{"compound": "amorphous oxide with a metal composition of In:Ga:Zn = 3:1:1", "system": "In atom (bonded to 6 O; 3.67 Å from the defect) (the lower in coupling of 2 such) at an O vacancy with one H 2.7 Å away (charge -1; as H on metal; the missing O was bonded to 2 In and 1 Ga; the metals nearest to the vacant site are In at 1.5 Å, Ga at 1.7 Å, In at 2.9 Å, Zn at 3.2 Å and In at 3.3 Å)", "method": "LAK on r2SCAN geometries", "remark": "such values missed their lab check, which had only other elements; a learned potential made the glass; metals trap two of the electrons, and in HSE06 such forms are almost never as stable as charge +1; includes a lasting rearrangement of the glass", "¹¹⁵In quadrupole coupling C_Q (eQV_zz/h) [MHz]": 155}
{"compound": "amorphous In-Zn oxide (In:Zn = 2:1)", "system": "In atom (bonded to 5 O; 3.22 Å from the defect) at an O vacancy with one H 2.8 Å away (charge -1; as H on metal; the missing O was bonded to 3 In; the metals nearest to the vacant site are In at 1.4 Å, Zn at 2.0 Å, Zn at 2.4 Å, In at 2.5 Å and Zn at 3.2 Å)", "method": "HSE06 on r2SCAN geometries", "remark": "such values missed their lab check, which had only other elements; a learned potential made the glass; the structure isn't a minimum in HSE06; it may ionize in a larger cell; metals trap two of the electrons, and in HSE06 such forms are almost never as stable as charge +1", "¹¹⁵In quadrupole coupling C_Q (eQV_zz/h) [MHz]": -165}
{"compound": "amorphous oxide with a metal composition of In:Ga:Zn = 5:1:3", "system": "In atom (with a share of the trapped electrons; neighbours O at 2.07, 2.17, 2.21 and 2.23 Å; nearest metal Zn at 3.04 Å; 1.83 Å from the defect) at an O vacancy with one H 3.8 Å away (charge -1; as H on metal; the missing O was bonded to 1 Ga and 2 Zn; the metals nearest to the vacant site are In at 1.6 Å, In at 1.8 Å, Zn at 1.9 Å, Zn at 3.5 Å and In at 3.6 Å)", "method": "HSE06 on r2SCAN geometries", "remark": "such values missed their lab check, which had only other elements; a learned potential made the glass; it may ionize in a larger cell; metals trap two of the electrons, and in HSE06 such forms are almost never as stable as charge +1", "¹¹⁵In quadrupole coupling C_Q (eQV_zz/h) [MHz]": -315, "asymmetry parameter η of the electric field gradient tensor": 0.41}
{"compound": "amorphous oxide with a metal composition of In:Ga:Zn = 10:1:1", "system": "In atom (bonded to 5 O; 3.27 Å from the defect) at interstitial H (charge +1; as a hydroxyl; nearest metals In at 2.7 Å, In at 2.7 Å, In at 2.9 Å, Zn at 3.1 Å and In at 3.1 Å)", "method": "LAK on r2SCAN geometries", "remark": "such values missed their lab check, which had only other elements; a learned potential made the glass", "¹¹⁵In quadrupole coupling C_Q (eQV_zz/h) [MHz]": 204}